Computed values

Q: What does ωB97M-V/C-PCM//B3LYP-D4 give for Zr–O bond cleavage in Zr(OH)2F-OZr(OH)3 (a cluster model of ZrO2) by HF2⁻ in aqueous solution (1 M etchant, 3 more waters treated explicitly, bond from the metal to the incoming group forms first) (remark: this method missed its lab check; the change with temperature is unreliable; the metal has fewer neighbors than in many solids, so may react far more easily than its film; the metal may hold too few waters; ωB97M-V's barriers on metals are below measured ones; forms with a further bridge, which can be much lower, were left out)?
A: The common logarithm of the transition-state theory (TST) rate per bond per second in 1 molar etchant at 80 °C is 2.4.

Q: What does ωB97M-V/C-PCM//B3LYP-D4 give for the solution-phase Si-Si bond oxidation of Si(SiH3)3-SiH3 (Si cluster model, oxidizer: H2O2, solvent: water) (3 more waters included explicitly, 1 mol dm⁻³ etchant, oxidation proceeds stepwise) (remark: this method missed its lab check; the change with temperature is unreliable)?
A: The common logarithm of the transition-state theory (TST) rate per bond per second in 1 molar etchant at 80 °C is -9.6.

Q: What does r2SCAN-D4/SMD//B3LYP-D4 give for the aqueous cleavage of the Ga-O bond of [Ga(OH)3-OSi(OH)3]⁻ (a cluster model of a silicate of Ga) by F⁻ (1 M etchant, 3 more waters treated explicitly, bond from the metal to the incoming group forms first) (remark: this method missed its lab check; the change with temperature is unreliable; continuum solvation is poor at so high a charge; the metal has fewer neighbors than in many solids, so may react far more easily than its film; the metal may hold too few waters; ωB97M-V's barriers on metals are below measured ones; forms with a further bridge, which can be much lower, were left out)?
A: The common logarithm of the transition-state theory (TST) rate per bond per second in 1 molar etchant at 80 °C is 3.8.

Q: What does r2SCAN-D4/SMD//B3LYP-D4 give for the aqueous cleavage of the Si-Cl bond of SiCl3-Cl by HF2⁻ (3 further explicit waters, etchant at 1 mol/L, associative path) (remark: this method missed its lab check; the change with temperature is unreliable)?
A: The common logarithm of the transition-state theory (TST) rate per bond per second in 1 molar etchant at 80 °C is 4.8.

Q: What does LC-ωPBE-D3(BJ)/SMD//B3LYP-D4 give for HF-induced Ge–Cl bond rupture in Ge(OH)3-Cl in aqueous media (3 added explicit waters, c(etchant) = 1 mol/L, along the associative path) (remark: this method missed its lab check; the change with temperature is unreliable)?
A: The common logarithm of the transition-state theory (TST) rate per bond per second in 1 molar etchant at 80 °C is 5.8.

Q: What does ωB97M-V/C-PCM//B3LYP-D4 give for the aqueous cleavage of the Ti-N bond of Ti(NH2)3-NHTi(NH2)3 (a cluster model of a nitrogen-rich nitride of Ti) by acid hydrolysis with H3O⁺ (with 3 extra water molecules treated explicitly, 1 mol L⁻¹ etchant, via hydrolysis) (remark: this method missed its lab check; the change with temperature is unreliable; the metal has fewer neighbors than in many solids, so may react far more easily than its film; the metal may hold too few waters; ωB97M-V's barriers on metals are below measured ones; forms with a further bridge, which can be much lower, were left out)?
A: The common logarithm of the transition-state theory (TST) rate per bond per second in 1 molar etchant at 80 °C is 6.0 and the common logarithm of the transition-state theory (TST) rate per bond per second in 1 molar etchant at 160 °C is 7.3.

Q: What does ωB97M-V/C-PCM//B3LYP-D4 give for low-k OSG Si-O hydrolysis (aqueous, ethylenediamine-assisted, cluster model Si(CH3)3-OSiH3) (3 added explicit waters, c(etchant) = 1 mol/L, along the associative path) (remark: this method missed its lab check; the change with temperature is unreliable)?
A: The common logarithm of the transition-state theory (TST) rate per bond per second in 1 molar etchant at 80 °C is -2.3.

Task: estimate the ωB97M-V/C-PCM//B3LYP-D4 result for Sn-O bond breaking (Sn-oxo resist model cluster: Sn(OH)3-OSn(OH)2CH3, reagent: HCl, solvent: water) (with 3 extra waters treated explicitly, 1 mol L⁻¹ preassembled etchant, metal first coordinates the incoming group) (remark: this method missed its lab check; the change with temperature is unreliable; the metal has fewer neighbors than in many solids, so may react far more easily than its film; the metal may hold too few waters; ωB97M-V's barriers on metals are below measured ones; forms with a further bridge, which can be much lower, were left out).
Answer: log₁₀(k_TST/s⁻¹) per bond (80 °C, [preassociated etchant] = 1 M) 8.3

Task: estimate the r2SCAN-D4/SMD//B3LYP-D4 result for Si–O bond cleavage by HF in the low-k organosilicate cluster model Si(CH3)(OH)2-OSi(OH)3 in aqueous solution (3 added explicit waters, c(etchant) = 1 mol/L, along the associative path) (remark: this method missed its lab check; the change with temperature is unreliable).
Answer: common logarithm of the transition-state theory (TST) rate per bond per second in 1 molar etchant at 80 °C 1.6

Q: What does r2SCAN-D4/SMD//B3LYP-D4 give for the aqueous cleavage of the Si-O bond of Si(OH)2-O in the ring Si(OH)2O(SiH2O)4 (a cluster model of SiO2) by F⁻ (3 added explicit waters, c(etchant) = 1 mol/L, along the associative path) (remark: this method missed its lab check; the change with temperature is unreliable)?
A: The common logarithm of the transition-state theory (TST) rate per bond per second in 1 molar etchant at 80 °C is 4.2.

Q: What does LC-ωPBE-D3(BJ)/SMD//B3LYP-D4 give for the Si(OH)3-NH2 + H2O reaction in aqueous solution (Si–N cleavage, silicon nitride cluster model) (pure water, 6 explicit water molecules added, via the associative pathway) (remark: this method missed its lab check; the change with temperature is unreliable; ωB97M-V's Si-N barriers are far below those from measured etch rates)?
A: The log10 of the per-bond transition state theory rate in s⁻¹ at 80 °C in pure H2O is 4.7 and the log10 of the per-bond transition state theory rate in s⁻¹ at 160 °C in pure H2O is 4.2.

Q: What does LC-ωPBE-D3(BJ)/SMD//B3LYP-D4 give for Ge–H bond oxidation in GeH2(GeH3)-H (germanium cluster model) by aqueous H2O2 (extra explicit H2O: 3, etchant: 1 mol/L, mechanism: one-step oxidation) (remark: this method missed its lab check; the change with temperature is unreliable; B3LYP-D4 and ωB97M-V disagree, so the saddle may be misplaced; ωB97M-V's barriers for Ge and SiGe are far above those from measured etch rates)?
A: The common logarithm of the transition-state theory (TST) rate per bond per second in 1 molar etchant at 80 °C is -16.8.

Q: What does LC-ωPBE-D3(BJ)/SMD//B3LYP-D4 give for the aqueous hydrolysis of the Si-O bond of Si(NH2)(OH)2-OSiH3 (SiON cluster model) assisted by H3PO4 (3 added explicit waters, c(etchant) = 1 mol/L, along the associative path) (remark: this method missed its lab check; the change with temperature is unreliable; probably overstates the barrier, as another protonated group would leave first)?
A: The common logarithm of the transition-state theory (TST) rate per bond per second in 1 molar etchant at 80 °C is 3.9 and the common logarithm of the transition-state theory (TST) rate per bond per second in 1 molar etchant at 160 °C is 4.7.

Task: estimate the ωB97M-V/C-PCM//B3LYP-D4 result for the aqueous cleavage of the In-O bond of [In(OH)3-OSi(OH)3]⁻ (a cluster model of a silicate of In) by HF (3 further explicit waters, etchant at 1 mol/L, a path on which the metal first binds the new group) (remark: this method missed its lab check; the change with temperature is unreliable; the metal has fewer neighbors than in many solids, so may react far more easily than its film; the metal may hold too few waters; ωB97M-V's barriers on metals are below measured ones; forms with a further bridge, which can be much lower, were left out).
Answer: common logarithm of the transition-state theory (TST) rate per bond per second in 1 molar etchant at 80 °C 7.6

Task: estimate the ωB97M-V/C-PCM//B3LYP-D4 result for Si–Ge bond oxidation in Si(OH)3-GeH3 (SiGe cluster model) by aqueous H2O2 (3 more waters included explicitly, 1 mol dm⁻³ etchant, oxidation proceeds stepwise) (remark: this method missed its lab check; the change with temperature is unreliable; ωB97M-V's barriers for Ge and SiGe are far above those from measured etch rates).
Answer: common logarithm of the transition-state theory (TST) rate per bond per second in 1 molar etchant at 80 °C -2.9

Task: estimate the r2SCAN-D4/SMD//B3LYP-D4 result for H3O⁺-mediated In–O bond hydrolysis in InF2(H2O)–OIn(OH)2(H2O) (In2O3 cluster model) in aqueous solution (with 3 extra water molecules treated explicitly, 1 mol L⁻¹ etchant, via hydrolysis) (remark: this method missed its lab check; the change with temperature is unreliable; the metal has fewer neighbors than in many solids, so may react far more easily than its film; the metal may hold too few waters; ωB97M-V's barriers on metals are below measured ones; forms with a further bridge, which can be much lower, were left out).
Answer: common logarithm of the transition-state theory (TST) rate per bond per second in 1 molar etchant at 80 °C 5.6 and common logarithm of the transition-state theory (TST) rate per bond per second in 1 molar etchant at 160 °C 6.7